Simulation summary

We ran HSE on Sr2SnTe3 (space group P-3m1) and found that its elastic tensor component C$_{13}$ is 27.43 GPa, its elastic tensor component C$_{33}$ is 58.71 GPa, its elastic tensor component C$_{44}$ is 32.03 GPa, its VRH Poisson's ratio is 0.248, its speed of sound (longitudinal, polycrystalline) is 3.587 km s⁻¹ and its transverse acoustic velocity v$_{T}$ in polycrystalline form is 2.078 km s⁻¹.

We ran r²SCAN on Pt$_{5}$Mn (space group P4/mmm) (remark: not the ground state) and found that its elastic tensor component C$_{13}$ is 191.9 GPa, its elastic tensor component C$_{33}$ is 312.8 GPa, its elastic tensor component C$_{44}$ is 74.43 GPa, its largest local spin magnetic moment μ$_{spin}$ is 4.073 Bohr magnetons, its VRH Poisson's ratio is 0.360 and its speed of sound (longitudinal, polycrystalline) is 4.187 km s⁻¹.

When ordered CdSe$_{0.2}$Te$_{0.8}$ (space group I$\bar{4}$) is calculated with GGA-PBEsol, the elastic tensor component C$_{13}$ is 37.77 GPa, the elastic tensor component C$_{33}$ is 54.77 GPa, the elastic tensor component C$_{44}$ is 19.95 GPa, the VRH Poisson's ratio is 0.353, the speed of sound (longitudinal, polycrystalline) is 3.278 km s⁻¹ and the transverse acoustic velocity v$_{T}$ in polycrystalline form is 1.564 km s⁻¹.

When Sc$_{2}$SSe$_{2}$ (space group R3m) is calculated with rev-vdW-DF2, the elastic tensor component C$_{13}$ is 13.37 GPa, the elastic tensor component C$_{33}$ is 46.01 GPa, the elastic tensor component C$_{44}$ is 10.73 GPa and the VRH Poisson's ratio is 0.255.

When UNiP$_{2}$ (space group P4/nmm) is calculated with GGA-PBEsol, the elastic tensor component C$_{13}$ is 123.7 GPa, the elastic tensor component C$_{33}$ is 198.0 GPa, the elastic tensor component C$_{44}$ is 82.94 GPa, the largest local spin magnetic moment μ$_{spin}$ is 1.071 Bohr magnetons, the VRH Poisson's ratio is 0.301 and the speed of sound (longitudinal, polycrystalline) is 5.108 km s⁻¹.

When Ir4As4TeS3 (space group R3) is calculated with GGA-PBEsol, the elastic tensor component C$_{13}$ is 112.7 GPa, the elastic tensor component C$_{33}$ is 276.3 GPa, the elastic tensor component C$_{44}$ is 125.2 GPa, the median photon energy hν for optical transitions is 3.778 eV, the VRH Poisson's ratio is 0.248 and the speed of sound (longitudinal, polycrystalline) is 5.542 km s⁻¹.

We ran r²SCAN on Ni$_{2}$TaAl (space group P4/mmm) and found that its elastic tensor component C$_{13}$ is 159.6 GPa, its elastic tensor component C$_{33}$ is 288.5 GPa, its elastic tensor component C$_{44}$ is 132.7 GPa, its VRH Poisson's ratio is 0.316, its speed of sound (longitudinal, polycrystalline) is 5.451 km s⁻¹ and its transverse acoustic velocity v$_{T}$ in polycrystalline form is 2.826 km s⁻¹.

We ran GGA-PBEsol on Pd$_{3}$FePt$_{4}$ (space group P4/mmm) and found that its elastic tensor component C$_{13}$ is 196.6 GPa, its elastic tensor component C$_{33}$ is 308.7 GPa, its elastic tensor component C$_{44}$ is 89.41 GPa, its largest local spin magnetic moment μ$_{spin}$ is 2.971 Bohr magnetons, its VRH Poisson's ratio is 0.355 and its speed of sound (longitudinal, polycrystalline) is 4.548 km s⁻¹.

We ran r²SCAN on Mn$_{3}$Ag$_{2}$ (space group I4/mmm) and found that its elastic tensor component C$_{13}$ is 66.47 GPa, its elastic tensor component C$_{33}$ is 99.91 GPa, its elastic tensor component C$_{44}$ is 56.19 GPa, its largest local spin magnetic moment μ$_{spin}$ is 4.035 Bohr magnetons, its VRH Poisson's ratio is 0.311 and its speed of sound (longitudinal, polycrystalline) is 4.111 km s⁻¹.

When VNi$_{6}$Ge$_{6}$ (space group P6/mmm) is calculated with r²SCAN, the elastic tensor component C$_{13}$ is 107.3 GPa, the elastic tensor component C$_{33}$ is 368.2 GPa, the elastic tensor component C$_{44}$ is 76.42 GPa, the largest local spin magnetic moment μ$_{spin}$ is 2.097 Bohr magnetons, the VRH Poisson's ratio is 0.294 and the speed of sound (longitudinal, polycrystalline) is 5.656 km s⁻¹.

When La$_{2}$SnBr$_{2}$ (space group P$\bar{3}$m1) is calculated with r2SCAN+D3(BJ), the elastic tensor component C$_{13}$ is 18.56 GPa, the elastic tensor component C$_{33}$ is 19.81 GPa, the elastic tensor component C$_{44}$ is 12.46 GPa and the VRH Poisson's ratio is 0.282.

When CrIr$_{2}$Zn (space group P4/mmm) is calculated with GGA-PBEsol, the elastic tensor component C$_{13}$ is 197.4 GPa, the elastic tensor component C$_{33}$ is 348.8 GPa, the elastic tensor component C$_{44}$ is 142.9 GPa, the VRH Poisson's ratio is 0.287, the speed of sound (longitudinal, polycrystalline) is 5.323 km s⁻¹ and the transverse acoustic velocity v$_{T}$ in polycrystalline form is 2.911 km s⁻¹.

We ran GGA-PBEsol on TaMoC$_{2}$ (space group P$\bar{6}$m2) and found that its elastic tensor component C$_{13}$ is 167.3 GPa, its elastic tensor component C$_{33}$ is 828.6 GPa, its elastic tensor component C$_{44}$ is 172.2 GPa, its VRH Poisson's ratio is 0.262, its speed of sound (longitudinal, polycrystalline) is 7.133 km s⁻¹ and its transverse acoustic velocity v$_{T}$ in polycrystalline form is 4.049 km s⁻¹.

We ran optB88-vdW on NiAs-type PdTe and found that its elastic tensor component C$_{13}$ is 70.50 GPa, its elastic tensor component C$_{33}$ is 128.9 GPa, its elastic tensor component C$_{44}$ is 20.75 GPa, its VRH Poisson's ratio is 0.397, its speed of sound (longitudinal, polycrystalline) is 3.751 km s⁻¹ and its transverse acoustic velocity v$_{T}$ in polycrystalline form is 1.551 km s⁻¹.

When Cs4CdAs2 (space group R-3m) is calculated with HSE, the elastic tensor component C$_{13}$ is 5.71 GPa, the elastic tensor component C$_{33}$ is 27.95 GPa, the elastic tensor component C$_{44}$ is 3.56 GPa, the VRH Poisson's ratio is 0.306, the speed of sound (longitudinal, polycrystalline) is 2.220 km s⁻¹ and the transverse acoustic velocity v$_{T}$ in polycrystalline form is 1.174 km s⁻¹.

When Ca$_{3}$SeTe$_{2}$ (space group P$\bar{3}$m1) is calculated with HSE, the elastic tensor component C$_{13}$ is 27.72 GPa, the elastic tensor component C$_{33}$ is 72.55 GPa, the elastic tensor component C$_{44}$ is 33.66 GPa, the VRH Poisson's ratio is 0.231, the speed of sound (longitudinal, polycrystalline) is 4.385 km s⁻¹ and the transverse acoustic velocity v$_{T}$ in polycrystalline form is 2.595 km s⁻¹.

We ran GGA-PBEsol on Ti$_{2}$CrAg (space group P4/mmm) and found that its elastic tensor component C$_{13}$ is 120.5 GPa, its elastic tensor component C$_{33}$ is 148.0 GPa, its elastic tensor component C$_{44}$ is 33.57 GPa, its VRH Poisson's ratio is 0.388, its speed of sound (longitudinal, polycrystalline) is 5.124 km s⁻¹ and its transverse acoustic velocity v$_{T}$ in polycrystalline form is 2.192 km s⁻¹.

We ran r²SCAN on Rb$_{2}$NaP (space group P6$_{3}$/mmc) and found that its elastic tensor component C$_{13}$ is 9.88 GPa, its elastic tensor component C$_{33}$ is 21.62 GPa, its elastic tensor component C$_{44}$ is 10.30 GPa, its VRH Poisson's ratio is 0.244, its speed of sound (longitudinal, polycrystalline) is 3.302 km s⁻¹ and its transverse acoustic velocity v$_{T}$ in polycrystalline form is 1.921 km s⁻¹.

When AlB2-type NbB2 (space group P6/mmm) is calculated with rev-vdW-DF2, the elastic tensor component C$_{13}$ is 193.2 GPa, the elastic tensor component C$_{33}$ is 422.9 GPa, the elastic tensor component C$_{44}$ is 217.5 GPa, the VRH Poisson's ratio is 0.218, the speed of sound (longitudinal, polycrystalline) is 9.012 km s⁻¹ and the transverse acoustic velocity v$_{T}$ in polycrystalline form is 5.415 km s⁻¹.

When LiLaSe2 (space group R-3m) is calculated with AM05, the elastic tensor component C$_{13}$ is 23.06 GPa, the elastic tensor component C$_{33}$ is 51.83 GPa, the elastic tensor component C$_{44}$ is 20.98 GPa, the VRH Poisson's ratio is 0.251, the speed of sound (longitudinal, polycrystalline) is 3.781 km s⁻¹ and the transverse acoustic velocity v$_{T}$ in polycrystalline form is 2.182 km s⁻¹.

When full-Heusler VCo$_{2}$Sn is calculated with HSE12s (remark: doubtful: the cell isn't fully relaxed), the elastic tensor component C$_{13}$ is 78.96 GPa, the elastic tensor component C$_{33}$ is 139.8 GPa, the elastic tensor component C$_{44}$ is 86.72 GPa, the largest local spin magnetic moment μ$_{spin}$ is 2.334 Bohr magnetons, the VRH Poisson's ratio is 0.250 and the speed of sound (longitudinal, polycrystalline) is 5.221 km s⁻¹.

When Fe$_{3}$Pt$_{4}$Si (space group I4/mmm) is calculated with GGA-PBEsol, the elastic tensor component C$_{13}$ is 173.9 GPa, the elastic tensor component C$_{33}$ is 330.8 GPa, the elastic tensor component C$_{44}$ is 87.71 GPa, the largest local spin magnetic moment μ$_{spin}$ is 2.927 Bohr magnetons, the VRH Poisson's ratio is 0.337 and the speed of sound (longitudinal, polycrystalline) is 4.763 km s⁻¹.

We ran GGA-PBEsol on MnCr3Ga4 (space group P4/mmm) and found that its elastic tensor component C$_{13}$ is 115.7 GPa, its elastic tensor component C$_{33}$ is 202.7 GPa, its elastic tensor component C$_{44}$ is 88.57 GPa, its largest local spin magnetic moment μ$_{spin}$ is 2.463 Bohr magnetons and its VRH Poisson's ratio is 0.363.

We ran r²SCAN on InCoS2 (space group R-3m) and found that its elastic tensor component C$_{13}$ is 32.04 GPa, its elastic tensor component C$_{33}$ is 139.1 GPa, its elastic tensor component C$_{44}$ is 23.71 GPa, its VRH Poisson's ratio is 0.308, its speed of sound (longitudinal, polycrystalline) is 4.694 km s⁻¹ and its transverse acoustic velocity v$_{T}$ in polycrystalline form is 2.471 km s⁻¹.